CrRh3O6 (space group R3, #146), temperature: 300
functional: Boltzmann equation in the hybrid HSE06
remark: without scattering by spins
mean phonon thermal conductivity at room temperature from Boltzmann transport with the HSE06 hybrid functional: 64.76 W/mK
phonon thermal conductivity κph in the direction where it is lowest, from the Boltzmann equation with HSE06 at room temperature: 62.57 W/mK
ratio of maximum to minimum directional lattice thermal conductivity at room temperature from the Boltzmann transport equation with HSE06: 1.10

Li2MgSc4Ge2Si6O24 (space group P-1, #2), temperature: 300
functional: Boltzmann equation in the hybrid HSE06
mean phonon thermal conductivity at room temperature from Boltzmann transport with the HSE06 hybrid functional: 4.67 W/mK
smallest principal value of the lattice thermal conductivity tensor at room temperature (HSE06): 2.59 W/mK
HSE06 anisotropy ratio (max/min) of the lattice thermal conductivity at room temperature: 2.9
mode-averaged phonon linewidth normalized by frequency at room temperature with the HSE06 hybrid functional: 2.0 %
coherence fraction κC/κL at room temperature (HSE06, BTE): 14.52 %

NiPtS2Br2 (space group P-3m1, #164), temperature: 300
functional: Boltzmann equation in the hybrid HSE06+D3
remark: without scattering by spins
mean phonon thermal conductivity at room temperature from Boltzmann transport with the HSE06 hybrid functional: 29.85 W/mK
phonon thermal conductivity κph in the direction where it is lowest, from the Boltzmann equation with HSE06 at room temperature: 0.63 W/mK
ratio of maximum to minimum directional lattice thermal conductivity at room temperature from the Boltzmann transport equation with HSE06: 70.41

Sr2Al2TiGeO6(BO3)2 (space group P-3, #147), temperature: 300
functional: Boltzmann equation in the hybrid HSE06
mean phonon thermal conductivity at room temperature from Boltzmann transport with the HSE06 hybrid functional: 5.23 W/mK
smallest principal value of the lattice thermal conductivity tensor at room temperature (HSE06): 1.82 W/mK
HSE06 anisotropy ratio (max/min) of the lattice thermal conductivity at room temperature: 3.8
mode-averaged phonon linewidth normalized by frequency at room temperature with the HSE06 hybrid functional: 1.9 %
coherence fraction κC/κL at room temperature (HSE06, BTE): 9.61 %

MgBeMn2Al4Mo3O16 (space group P3m1, #156), temperature: 300
functional: Boltzmann equation in the hybrid HSE06
remark: without scattering by spins
mean phonon thermal conductivity at room temperature from Boltzmann transport with the HSE06 hybrid functional: 12.40 W/mK
phonon thermal conductivity κph in the direction where it is lowest, from the Boltzmann equation with HSE06 at room temperature: 8.76 W/mK
ratio of maximum to minimum directional lattice thermal conductivity at room temperature from the Boltzmann transport equation with HSE06: 1.62

KZnGa2P3 (space group Ama2, #40), temperature: 300
functional: Boltzmann equation in the hybrid HSE06
mean phonon thermal conductivity at room temperature from Boltzmann transport with the HSE06 hybrid functional: 1.97 W/mK
phonon thermal conductivity κph in the direction where it is lowest, from the Boltzmann equation with HSE06 at room temperature: 1.69 W/mK
ratio of maximum to minimum directional lattice thermal conductivity at room temperature from the Boltzmann transport equation with HSE06: 1.47
mode-averaged phonon linewidth normalized by frequency at room temperature with the HSE06 hybrid functional: 3.7 %
coherence fraction κC/κL at room temperature (HSE06, BTE): 14.23 %

RaSrGe (space group Pnma, #62), temperature: 300
functional: Boltzmann equation in the hybrid HSE06
remark: k-mesh untested
mean phonon thermal conductivity at room temperature from Boltzmann transport with the HSE06 hybrid functional: 0.82 W/mK
phonon thermal conductivity κph in the direction where it is lowest, from the Boltzmann equation with HSE06 at room temperature: 0.71 W/mK
ratio of maximum to minimum directional lattice thermal conductivity at room temperature from the Boltzmann transport equation with HSE06: 1.31

CsKPdC2 (space group C2/m, #12), temperature: 300
functional: Boltzmann equation in the hybrid HSE06
mean phonon thermal conductivity at room temperature from Boltzmann transport with the HSE06 hybrid functional: 3.66 W/mK
phonon thermal conductivity κph in the direction where it is lowest, from the Boltzmann equation with HSE06 at room temperature: 0.86 W/mK
ratio of maximum to minimum directional lattice thermal conductivity at room temperature from the Boltzmann transport equation with HSE06: 10.71
HSE06-BTE average phonon linewidth normalized by frequency at room temperature: 4.39 %
coherence fraction κC/κL at room temperature (HSE06, BTE): 8.32 %

Tl2Ca2O5 (space group Cmc21), temperature: 300
functional: Boltzmann equation in the hybrid HSE06
mean phonon thermal conductivity at room temperature from Boltzmann transport with the HSE06 hybrid functional: 2.73 W/mK
smallest principal value of the lattice thermal conductivity tensor at room temperature (HSE06): 2.02 W/mK
HSE06 anisotropy ratio (max/min) of the lattice thermal conductivity at room temperature: 2
mode-averaged phonon linewidth normalized by frequency at room temperature with the HSE06 hybrid functional: 4.3 %
coherence fraction κC/κL at room temperature (HSE06, BTE): 16.43 %

AlGeAs (space group P3m1, #156), temperature: 300
functional: Boltzmann equation in the hybrid HSE06
mean phonon thermal conductivity at room temperature from Boltzmann transport with the HSE06 hybrid functional: 49.23 W/mK
phonon thermal conductivity κph in the direction where it is lowest, from the Boltzmann equation with HSE06 at room temperature: 37.19 W/mK
ratio of maximum to minimum directional lattice thermal conductivity at room temperature from the Boltzmann transport equation with HSE06: 1.49
mode-averaged phonon linewidth normalized by frequency at room temperature with the HSE06 hybrid functional: 0.3 %
coherence fraction κC/κL at room temperature (HSE06, BTE): 0.24 %

BaAs2O6 (space group P63/mcm, #193), temperature: 300
functional: Boltzmann equation in the hybrid HSE06
mean phonon thermal conductivity at room temperature from Boltzmann transport with the HSE06 hybrid functional: 13.22 W/mK
smallest principal value of the lattice thermal conductivity tensor at room temperature (HSE06): 6.25 W/mK
HSE06 anisotropy ratio (max/min) of the lattice thermal conductivity at room temperature: 2.7
mode-averaged phonon linewidth normalized by frequency at room temperature with the HSE06 hybrid functional: 0.9 %
coherence fraction κC/κL at room temperature (HSE06, BTE): 2.55 %

SmBiAl2Mo2O12 (space group P21, #4), temperature: 300
functional: Boltzmann equation in the hybrid HSE06
mean phonon thermal conductivity at room temperature from Boltzmann transport with the HSE06 hybrid functional: 2.33 W/mK
phonon thermal conductivity κph in the direction where it is lowest, from the Boltzmann equation with HSE06 at room temperature: 1.76 W/mK
ratio of maximum to minimum directional lattice thermal conductivity at room temperature from the Boltzmann transport equation with HSE06: 1.53
HSE06-BTE average phonon linewidth normalized by frequency at room temperature: 2.71 %
coherence fraction κC/κL at room temperature (HSE06, BTE): 32.93 %

PbCu2O2 (space group C2/c), temperature: 300
functional: Boltzmann equation in the hybrid HSE06
mean phonon thermal conductivity at room temperature from Boltzmann transport with the HSE06 hybrid functional: 3.46 W/mK
phonon thermal conductivity κph in the direction where it is lowest, from the Boltzmann equation with HSE06 at room temperature: 2.80 W/mK
ratio of maximum to minimum directional lattice thermal conductivity at room temperature from the Boltzmann transport equation with HSE06: 1.56
mode-averaged phonon linewidth normalized by frequency at room temperature with the HSE06 hybrid functional: 2.1 %
proportion of κ_lat carried by interband phonon tunnelling at room temperature in HSE06: 5.00 %

BeB2O4 (space group R-3), temperature: 300, grain: 20
functional: Boltzmann equation in the hybrid HSE06
mean phonon thermal conductivity at room temperature from Boltzmann transport with the HSE06 hybrid functional: 103.19 W/mK
phonon thermal conductivity κph in the direction where it is lowest, from the Boltzmann equation with HSE06 at room temperature: 87.06 W/mK
ratio of maximum to minimum directional lattice thermal conductivity at room temperature from the Boltzmann transport equation with HSE06: 1.56
HSE06-BTE average phonon linewidth normalized by frequency at room temperature: 0.21 %
coherence fraction κC/κL at room temperature (HSE06, BTE): 1.04 %
directionally averaged HSE06 κL at room temperature with 20 nm grains: 14.3 W/mK

SrFe2O4 (space group P21), temperature: 300
functional: Boltzmann equation in the hybrid HSE06
remark: without scattering by spins
mean phonon thermal conductivity at room temperature from Boltzmann transport with the HSE06 hybrid functional: 1.64 W/mK
phonon thermal conductivity κph in the direction where it is lowest, from the Boltzmann equation with HSE06 at room temperature: 1.42 W/mK
ratio of maximum to minimum directional lattice thermal conductivity at room temperature from the Boltzmann transport equation with HSE06: 1.32

CsZnIn2P3 (space group Ama2, #40), temperature: 300
functional: Boltzmann equation in the hybrid HSE06
mean phonon thermal conductivity at room temperature from Boltzmann transport with the HSE06 hybrid functional: 2.22 W/mK
phonon thermal conductivity κph in the direction where it is lowest, from the Boltzmann equation with HSE06 at room temperature: 2.02 W/mK
ratio of maximum to minimum directional lattice thermal conductivity at room temperature from the Boltzmann transport equation with HSE06: 1.27
mode-averaged phonon linewidth normalized by frequency at room temperature with the HSE06 hybrid functional: 1.7 %
coherence fraction κC/κL at room temperature (HSE06, BTE): 7.31 %

MgZn2O3 (space group Cmc21, #36), temperature: 300
functional: Boltzmann equation in the hybrid HSE06
mean phonon thermal conductivity at room temperature from Boltzmann transport with the HSE06 hybrid functional: 29.59 W/mK
phonon thermal conductivity κph in the direction where it is lowest, from the Boltzmann equation with HSE06 at room temperature: 27.46 W/mK
ratio of maximum to minimum directional lattice thermal conductivity at room temperature from the Boltzmann transport equation with HSE06: 1.20
HSE06-BTE average phonon linewidth normalized by frequency at room temperature: 0.91 %
coherence fraction κC/κL at room temperature (HSE06, BTE): 0.68 %

HfZrO4 (space group I-4m2), temperature: 300
functional: Boltzmann equation in the hybrid HSE06
mean phonon thermal conductivity at room temperature from Boltzmann transport with the HSE06 hybrid functional: 12.39 W/mK
phonon thermal conductivity κph in the direction where it is lowest, from the Boltzmann equation with HSE06 at room temperature: 5.58 W/mK
ratio of maximum to minimum directional lattice thermal conductivity at room temperature from the Boltzmann transport equation with HSE06: 2.83
HSE06-BTE average phonon linewidth normalized by frequency at room temperature: 1.64 %
coherence fraction κC/κL at room temperature (HSE06, BTE): 4.13 %

Sr2LaAlO5 (space group P21/c, #14), temperature: 300
functional: Boltzmann equation in the hybrid HSE06
mean phonon thermal conductivity at room temperature from Boltzmann transport with the HSE06 hybrid functional: 2.01 W/mK
phonon thermal conductivity κph in the direction where it is lowest, from the Boltzmann equation with HSE06 at room temperature: 1.77 W/mK
ratio of maximum to minimum directional lattice thermal conductivity at room temperature from the Boltzmann transport equation with HSE06: 1.31
HSE06-BTE average phonon linewidth normalized by frequency at room temperature: 3.67 %
coherence fraction κC/κL at room temperature (HSE06, BTE): 28.34 %

Ge2SiAs (space group R-3m, #166), temperature: 300
functional: Boltzmann equation in the hybrid HSE06+D3
remark: without scattering by electrons, k-mesh untested
mean phonon thermal conductivity at room temperature from Boltzmann transport with the HSE06 hybrid functional: 29.90 W/mK
phonon thermal conductivity κph in the direction where it is lowest, from the Boltzmann equation with HSE06 at room temperature: 10.53 W/mK
ratio of maximum to minimum directional lattice thermal conductivity at room temperature from the Boltzmann transport equation with HSE06: 3.76

Ba2YAlO5 (space group P21/c, #14), temperature: 300
functional: Boltzmann equation in the hybrid HSE06
mean phonon thermal conductivity at room temperature from Boltzmann transport with the HSE06 hybrid functional: 1.88 W/mK
phonon thermal conductivity κph in the direction where it is lowest, from the Boltzmann equation with HSE06 at room temperature: 1.65 W/mK
ratio of maximum to minimum directional lattice thermal conductivity at room temperature from the Boltzmann transport equation with HSE06: 1.34
HSE06-BTE average phonon linewidth normalized by frequency at room temperature: 3.75 %
coherence fraction κC/κL at room temperature (HSE06, BTE): 25.11 %

RaNiO3 (space group P63/mmc, #194), temperature: 300
functional: Boltzmann equation in the hybrid HSE06
mean phonon thermal conductivity at room temperature from Boltzmann transport with the HSE06 hybrid functional: 20.78 W/mK
phonon thermal conductivity κph in the direction where it is lowest, from the Boltzmann equation with HSE06 at room temperature: 1.75 W/mK
ratio of maximum to minimum directional lattice thermal conductivity at room temperature from the Boltzmann transport equation with HSE06: 33.70
HSE06-BTE average phonon linewidth normalized by frequency at room temperature: 1.90 %
coherence fraction κC/κL at room temperature (HSE06, BTE): 1.17 %

Tl2Zn3Te4 (space group C2/c, #15), temperature: 300
functional: Boltzmann equation in the hybrid HSE06
mean phonon thermal conductivity at room temperature from Boltzmann transport with the HSE06 hybrid functional: 0.47 W/mK
phonon thermal conductivity κph in the direction where it is lowest, from the Boltzmann equation with HSE06 at room temperature: 0.43 W/mK
ratio of maximum to minimum directional lattice thermal conductivity at room temperature from the Boltzmann transport equation with HSE06: 1.22
HSE06-BTE average phonon linewidth normalized by frequency at room temperature: 5.37 %
coherence fraction κC/κL at room temperature (HSE06, BTE): 30.17 %

As2TeO8 (space group P21/c, #14), temperature: 300
functional: Boltzmann equation in the hybrid HSE06
mean phonon thermal conductivity at room temperature from Boltzmann transport with the HSE06 hybrid functional: 15.45 W/mK
smallest principal value of the lattice thermal conductivity tensor at room temperature (HSE06): 10.4 W/mK
ratio of maximum to minimum directional lattice thermal conductivity at room temperature from the Boltzmann transport equation with HSE06: 2.21
HSE06-BTE average phonon linewidth normalized by frequency at room temperature: 0.88 %
coherence fraction κC/κL at room temperature (HSE06, BTE): 1.97 %

MgAl2SiP4 (space group I-4, #82), temperature: 300
functional: Boltzmann equation in the hybrid HSE06
mean phonon thermal conductivity at room temperature from Boltzmann transport with the HSE06 hybrid functional: 44.27 W/mK
phonon thermal conductivity κph in the direction where it is lowest, from the Boltzmann equation with HSE06 at room temperature: 40.43 W/mK
ratio of maximum to minimum directional lattice thermal conductivity at room temperature from the Boltzmann transport equation with HSE06: 1.14
HSE06-BTE average phonon linewidth normalized by frequency at room temperature: 0.39 %
coherence fraction κC/κL at room temperature (HSE06, BTE): 0.32 %

LuV(BO3)2 (space group R-3, #148), temperature: 300
functional: Boltzmann equation in the hybrid HSE06
remark: without scattering by spins
mean phonon thermal conductivity at room temperature from Boltzmann transport with the HSE06 hybrid functional: 10.64 W/mK
phonon thermal conductivity κph in the direction where it is lowest, from the Boltzmann equation with HSE06 at room temperature: 9.53 W/mK
ratio of maximum to minimum directional lattice thermal conductivity at room temperature from the Boltzmann transport equation with HSE06: 1.17

Be2B2O5 (space group Cm, #8), temperature: 300
functional: Boltzmann equation in the hybrid HSE06
mean phonon thermal conductivity at room temperature from Boltzmann transport with the HSE06 hybrid functional: 111.09 W/mK
phonon thermal conductivity κph in the direction where it is lowest, from the Boltzmann equation with HSE06 at room temperature: 62.41 W/mK
ratio of maximum to minimum directional lattice thermal conductivity at room temperature from the Boltzmann transport equation with HSE06: 3.04
HSE06-BTE average phonon linewidth normalized by frequency at room temperature: 0.30 %
coherence fraction κC/κL at room temperature (HSE06, BTE): 0.00 %

Al4O3(AsO4)2 (space group P-1, #2), temperature: 300
functional: Boltzmann equation in the hybrid HSE06+D3
mean phonon thermal conductivity at room temperature from Boltzmann transport with the HSE06 hybrid functional: 5.65 W/mK
phonon thermal conductivity κph in the direction where it is lowest, from the Boltzmann equation with HSE06 at room temperature: 2.37 W/mK
ratio of maximum to minimum directional lattice thermal conductivity at room temperature from the Boltzmann transport equation with HSE06: 3.33
HSE06-BTE average phonon linewidth normalized by frequency at room temperature: 1.94 %
coherence fraction κC/κL at room temperature (HSE06, BTE): 7.44 %

Be2GeS4 (space group P-42m, #111), temperature: 300, grain: 20
functional: Boltzmann equation in the hybrid HSE06
mean phonon thermal conductivity at room temperature from Boltzmann transport with the HSE06 hybrid functional: 27.35 W/mK
phonon thermal conductivity κph in the direction where it is lowest, from the Boltzmann equation with HSE06 at room temperature: 25.27 W/mK
ratio of maximum to minimum directional lattice thermal conductivity at room temperature from the Boltzmann transport equation with HSE06: 1.25
HSE06-BTE average phonon linewidth normalized by frequency at room temperature: 0.50 %
coherence fraction κC/κL at room temperature (HSE06, BTE): 0.00 %
directionally averaged HSE06 κL at room temperature with 20 nm grains: 6.1 W/mK

AlHSe (space group P42/mmc, #131), temperature: 300, grain: 20
functional: Boltzmann equation in the hybrid HSE06
mean phonon thermal conductivity at room temperature from Boltzmann transport with the HSE06 hybrid functional: 20.90 W/mK
phonon thermal conductivity κph in the direction where it is lowest, from the Boltzmann equation with HSE06 at room temperature: 12.90 W/mK
ratio of maximum to minimum directional lattice thermal conductivity at room temperature from the Boltzmann transport equation with HSE06: 1.93
HSE06-BTE average phonon linewidth normalized by frequency at room temperature: 0.77 %
coherence fraction κC/κL at room temperature (HSE06, BTE): 0.88 %
directionally averaged HSE06 κL at room temperature with 20 nm grains: 6.9 W/mK

TlSrHfTaO6 (space group P4/nmm, #129), temperature: 300
functional: Boltzmann equation in the hybrid HSE06
mean phonon thermal conductivity at room temperature from Boltzmann transport with the HSE06 hybrid functional: 3.90 W/mK
phonon thermal conductivity κph in the direction where it is lowest, from the Boltzmann equation with HSE06 at room temperature: 3.07 W/mK
ratio of maximum to minimum directional lattice thermal conductivity at room temperature from the Boltzmann transport equation with HSE06: 1.41
mode-averaged phonon linewidth normalized by frequency at room temperature with the HSE06 hybrid functional: 2.7 %
coherence fraction κC/κL at room temperature (HSE06, BTE): 13.64 %

Ba3Lu2Y2O9 (space group R3), temperature: 300
functional: Boltzmann equation in the hybrid HSE06
mean phonon thermal conductivity at room temperature from Boltzmann transport with the HSE06 hybrid functional: 1.60 W/mK
phonon thermal conductivity κph in the direction where it is lowest, from the Boltzmann equation with HSE06 at room temperature: 1.54 W/mK
ratio of maximum to minimum directional lattice thermal conductivity at room temperature from the Boltzmann transport equation with HSE06: 1.12
mode-averaged phonon linewidth normalized by frequency at room temperature with the HSE06 hybrid functional: 5.7 %
proportion of κ_lat carried by interband phonon tunnelling at room temperature in HSE06: 29 %